Computed values

Crystal, Symmetry, Theory, Result
C1 Ga1 Sc1 Ti2, #123, r2SCAN, colour CIELAB (L*) 76; colour CIELAB (a*) 0.00; colour CIELAB (b*) -5; colour CIELAB (C*) 5
Cr(SO4)2Cl, C2/m, r2SCAN+U+rVV10, states at the Fermi level 0.36 per eV per atom
Ba5Pd6Ge6, Im-3m, r2SCAN, mean Bader charge (Ba) 1.23 e; mean Bader charge (Pd) -0.55 e; mean Bader charge (Ge) -0.47 e
B1 Cu1 Pd3 Sr1, #191, r2SCAN, width of hyperbolic range 0.00 eV; mean interband ε2 from 800 to 2500 nm 25